[DFT-r2SCAN] Σ11 (113)[1-10] symmetric tilt grain boundary in fcc Ir, pulled along its normal at 0 K with the lateral lattice held, 22-site bicrystal 2.7 Å across at its narrowest with boundaries 13 Å apart (remark: not checked against measurements): change in the ideal tensile strength from the perfect crystal's (that being pulled the same way in its smallest cell) = -29.5 %
[DFT-r2SCAN] Σ3 (111)[1-10] symmetric tilt grain boundary in CsCl-type IrAl, pulled along its normal at 0 K with the lateral lattice held, 32-site bicrystal 4.2 Å across at its narrowest with boundaries 14 Å apart (remark: not checked against measurements): change in the ideal tensile strength from the perfect crystal's (that being pulled the same way in its smallest cell) = -20.4 %
[DFT-r2SCAN] the Σ3 (111)[1-10] symmetric tilt grain boundary in CsCl-type NiAl, pulled along its normal at 0 K with the lateral lattice held, 32-site bicrystal 4.0 Å across at its narrowest with boundaries 14 Å apart (remark: not checked against measurements): change in the ideal tensile strength from the perfect crystal's (that being pulled the same way in its smallest cell) = -15.7 %
[RPBE] Σ11 (113)[1-10] symmetric tilt grain boundary in fcc Cu, pulled along its normal at 0 K with the lateral lattice held, 22-site bicrystal 2.5 Å across at its narrowest with boundaries 12 Å apart (remark: not checked against measurements; too small to tell from the scatter between runs): change in the ideal tensile strength from the perfect crystal's (that being pulled the same way in its smallest cell) = -3.0 %
[DFT-r2SCAN] Σ3 (111)[1-10] symmetric tilt grain boundary in fcc Rh, pulled along its normal at 0 K with the lateral lattice held, 12-site bicrystal 2.7 Å across at its narrowest with boundaries 13 Å apart (remark: not checked against measurements; the perfect crystal has a lower magnetic state at its highest stress; too small to tell from the scatter between runs): change in the ideal tensile strength from the perfect crystal's (that being pulled the same way in its smallest cell) = -6.2 %